When the (0001) surface plane of B4CCsN3 (space group No. 194) is calculated with r²SCAN, the surface energy γ is 0.33 J m⁻².
When the (11-20) surface plane of Pd2Y3 (space group No. 148) is calculated with r²SCAN, the surface energy γ is 1.10 J m⁻².
When the (0 1 0) surface plane of AlLa2O6Rh (space group No. 26) is calculated with r²SCAN (remark: may be polar), the surface energy γ is 2.30 J m⁻².
When the (1 0 0) surface plane of AlInO3 (space group No. 12) is calculated with PBEsol, the surface energy γ is 0.49 J m⁻².